According to r2SCANh, BeP (space group Pbca, No. 61) has a calculated least direct gap of 2.26 eV, a density of 2.49 g/cm³ and an energy above competing phases of 110 meV/atom.